First-principles data

Q: What does LDA on r2SCAN+rVV10 geometries give for a vacuum-separated Hf₀.₅Zr₀.₅O₂ (111) slab containing 6 cation layers and constructed from the monoclinic structure (space group P21/c) (Hf and Zr in alternate planes, bare, doped with 2 N for O and 1 O vacancy per 49 Å² cell, dopants in the outermost cation layer) (remark: the same calculation in r2SCAN+rVV10 missed its lab check)?
A: The dopant E_seg vs. mid-film position (favorable if negative) is -0.605 eV per N.